Computed values

A neutral Sc vacancy in Y2ScAlN4 in R-3m (32-atom cell, from the pure elements) was studied in LDA, where its defect formation enthalpy ΔHf equals 10.46 eV.
Within LDA, a neutral O vacancy (next to 2 Ga, 1 In and 1 Mg) in Mg2InGa3O8 in R-3m (28-atom cell, from the pure elements) (remark: doubtful: it includes the strain energy of another functional's geometry) is found to have a defect formation enthalpy ΔHf of 5.35 eV.
Within GGA-PBE, a neutral vacancy on the Se sublattice (V_Se) (next to 2 Ta and 1 Zr) in a sheet of HfZrTaSe6 (27-atom cell, from the pure elements) (remark: doubtful: it includes the strain energy of another functional's geometry) is found to have a defect formation enthalpy ΔHf of 2.56 eV.
Neutral S on the Se site (S_Se) (next to 3 W) in TaWS2Se2 in P3m1 (24-atom cell, from the pure elements) was studied in vdW-DF-C09 (remark: doubtful: it includes the strain energy of another functional's geometry), where its defect formation enthalpy ΔHf equals -0.83 eV.
Within r2SCAN+rVV10, a neutral vacancy on the Bi sublattice (V_Bi) (10-fold site) in LuLaPt2Bi2 in R3m (24-atom cell, from the pure elements) (remark: doubtful: it includes the strain energy of another functional's geometry) is found to have a defect formation enthalpy ΔHf of 3.22 eV.
A neutral vacancy on the Ge sublattice (V_Ge) in beta-Ge3N4 in P63/m (28-atom cell, Ge-rich) was studied in r²SCAN (remark: doubtful: it includes the strain energy of another functional's geometry), where its defect formation enthalpy ΔHf equals 9.28 eV.
A neutral vacancy on the Ge sublattice (V_Ge) (site 2 of 4) in Ge4Si in C2/m (30-atom cell, Si-rich) was studied in MACE-MPA-0 (machine-learned potential), where its defect formation enthalpy ΔHf equals 1.89 eV.
A neutral Ca vacancy in CaCu5 in P6/mmm (36-atom cell, Cu-rich) was studied in PET-MAD-S 1.6 (machine-learned potential), where its defect formation enthalpy ΔHf equals 2.12 eV.